{"formula": "triniobium aluminide", "sg": "No. 223", "case": "freestanding (110) thin film (t = 0.64 nm), 7 atomic layers, both faces Nb-terminated and cut 0.92 Å above the next Al layer, 300 K, current along [1-10]", "xc": "r2SCAN", "remark": "not checked against measurements", "ballistic conductance per unit width for a Fermi level shift of -0.2 eV [G₀/nm]": 5.28, "ballistic conductance per unit width for a Fermi level shift of -0.1 eV [G₀/nm]": 4.67, "ballistic conductance per unit width for a Fermi level shift of +0.1 eV [G₀/nm]": 3.29, "ballistic conductance per unit width for a Fermi level shift of +0.2 eV [G₀/nm]": 3.54}
{"formula": "aluminium", "sg": "No. 225", "case": "freestanding (111) thin film (t = 0.46 nm), 2 atomic layers, 300 K, current along [1-21]", "xc": "r2SCAN", "remark": "not checked against measurements", "ballistic conductance per unit width for a Fermi level shift of +0.2 eV [G₀/nm]": 8.57}
{"formula": "cobalt metal", "sg": "No. 225", "case": "freestanding (111) thin film (t = 4 nm), 20 atomic layers, 300 K, current along [1-21]", "xc": "r2SCAN on rescaled PBEsol geometries", "remark": "not checked against measurements; a lower magnetic state may have been missed", "ballistic conductance per unit width for a Fermi level shift of -0.2 eV [G₀/nm]": 56.4, "ballistic conductance per unit width for a Fermi level shift of -0.1 eV [G₀/nm]": 56.5, "ballistic conductance per unit width for a Fermi level shift of +0.1 eV [G₀/nm]": 57.1, "ballistic conductance per unit width for a Fermi level shift of +0.2 eV [G₀/nm]": 58.4}
{"formula": "Al3Ir", "sg": "P63/mmc", "case": "free-standing 0.43 nm thick (11-20) film, 2 atomic layers, 300 K, current along [0001]", "xc": "r2SCAN", "remark": "not checked against measurements", "ballistic conductance per unit width for a Fermi level shift of -0.2 eV [G₀/nm]": 2.85, "ballistic conductance per unit width for a Fermi level shift of -0.1 eV [G₀/nm]": 2.76, "ballistic conductance per unit width for a Fermi level shift of +0.1 eV [G₀/nm]": 3.74, "ballistic conductance per unit width for a Fermi level shift of +0.2 eV [G₀/nm]": 3.65}
{"formula": "niobium monoarsenide", "sg": "No. 109", "case": "freestanding (001) thin film (t = 2.95 nm), 20 atomic layers, unlike faces with the top one Nb-terminated, with 8.3 O atoms/nm² adsorbed in an ordered layer on the top face, 300 K, current along the more conductive in-plane <100> axis", "xc": "r2SCAN", "remark": "not checked against measurements", "ballistic conductance per unit width for a Fermi level shift of -0.2 eV [G₀/nm]": 9.46, "ballistic conductance per unit width for a Fermi level shift of -0.1 eV [G₀/nm]": 7.75, "ballistic conductance per unit width for a Fermi level shift of +0.1 eV [G₀/nm]": 6.26, "ballistic conductance per unit width for a Fermi level shift of +0.2 eV [G₀/nm]": 7.44}
{"formula": "NiSi", "sg": "Pnma", "case": "free-standing 1.28 nm thick (100) film, 20 atomic layers, both faces Si-terminated and cut 0.87 Å above the next Ni layer, with 5.4 H atoms/nm² adsorbed in an ordered layer on the top face, 300 K, current along [001]", "xc": "r2SCAN", "remark": "not checked against measurements", "ballistic conductance per unit width for a Fermi level shift of -0.2 eV [G₀/nm]": 5.49, "ballistic conductance per unit width for a Fermi level shift of -0.1 eV [G₀/nm]": 5.43, "ballistic conductance per unit width for a Fermi level shift of +0.1 eV [G₀/nm]": 5.06, "ballistic conductance per unit width for a Fermi level shift of +0.2 eV [G₀/nm]": 6.61}
{"formula": "HfN", "sg": "Fm-3m", "case": "free-standing 1.69 nm thick (111) film, 13 atomic layers, both faces Hf-terminated, 300 K, current along [1-21]", "xc": "RPBE on rescaled r2SCAN geometries", "remark": "not checked against measurements; functionals differ widely on its moments; another spin state competes", "ballistic conductance per unit width for a Fermi level shift of -0.2 eV [G₀/nm]": 15.5, "ballistic conductance per unit width for a Fermi level shift of -0.1 eV [G₀/nm]": 14.8, "ballistic conductance per unit width for a Fermi level shift of +0.1 eV [G₀/nm]": 14.7, "ballistic conductance per unit width for a Fermi level shift of +0.2 eV [G₀/nm]": 14.9}
{"formula": "NbSi2", "sg": "P6222", "case": "free-standing 1.76 nm thick (0001) film, 8 atomic layers, 300 K, current along [10-10]", "xc": "RPBE on rescaled r2SCAN geometries", "remark": "not checked against measurements", "ballistic conductance per unit width G/W [G₀/nm]": 9.25, "conductance per unit cross-section in the ballistic limit [×10¹⁵ S/m²]": 0.405, "specific ballistic conductance (G/A) divided by its bulk value": 1.18, "conductivity relative to bulk at the same constant relaxation time": 0.814}